Computed values

With r²SCAN, we obtain for Ba2(AsO4)F in No. 122 an average volume per atom of 18.2 A^3/atom.
With r²SCAN, we obtain for NiCuAg3 in No. 129 an average volume per atom of 14.8 A^3/atom.
With r²SCAN, we obtain for NbV5C3 in No. 12 an average volume per atom of 11.6 A^3/atom.
With r²SCAN, we obtain for W3N5 in No. 5 an average volume per atom of 13.8 A^3/atom.
With r²SCAN+rVV10, we obtain for Ag3Sn5Bi2 in No. 164 an average volume per atom of 25.9 A^3/atom.
Calculations on Mg3O2(TeO3) in No. 36 with r²SCAN+rVV10 yield an average volume per atom of 12.2 A^3/atom.
With r²SCAN, we obtain for Nb2Mn3Be in No. 194 an average volume per atom of 13.6 A^3/atom.
With r²SCAN, we obtain for MgRu5 in No. 63 an average volume per atom of 14.5 A^3/atom.
With r²SCAN+rVV10, we obtain for Zn2OSe in P3 an average volume per atom of 16.6 A^3/atom.
Calculations on Fe8V7O24 in No. 1 with r²SCAN+U yield an average volume per atom of 10.3 A^3/atom.
Calculations on Ag2CuO(SeO3) in No. 7 with r²SCAN+rVV10 yield an average volume per atom of 13.5 A^3/atom.
Calculations on RuSbTe4 in No. 6 with r²SCAN+rVV10 yield an average volume per atom of 28.4 A^3/atom.
With r²SCAN, we obtain for BaYCuO3 in No. 62 an average volume per atom of 17.8 A^3/atom.
Calculations on KLiHgGe in No. 11 with r²SCAN yield an average volume per atom of 31.0 A^3/atom.
Calculations on La2WO5(O2) in P212121 with r²SCAN+rVV10 yield an average volume per atom of 12.9 A^3/atom.
Calculations on Zn2SiTe4 in I-4 with r²SCAN+rVV10 yield an average volume per atom of 29.1 A^3/atom.
With r²SCAN, we obtain for Sc4ZrN2 in No. 164 an average volume per atom of 16.9 A^3/atom.
Calculations on WFe2Zn in No. 225 with r²SCAN yield an average volume per atom of 12.9 A^3/atom.
Calculations on Zr2PON in P-3m1 with r²SCAN+rVV10 yield an average volume per atom of 14.5 A^3/atom.
Calculations on SrZnTi2N4 in No. 198 with r²SCAN yield an average volume per atom of 14.2 A^3/atom.
Calculations on BaCrSb in No. 129 with r²SCAN+rVV10 yield an average volume per atom of 30.0 A^3/atom.
Calculations on Al(NO3)2F in R-3 with r²SCAN+rVV10 yield an average volume per atom of 11.6 A^3/atom.
Calculations on Ni3BiN in P4/nmm with r²SCAN+rVV10 yield an average volume per atom of 14.2 A^3/atom.
Calculations on Ta8Mn7In5 in P-4m2 with r²SCAN yield an average volume per atom of 17.0 A^3/atom.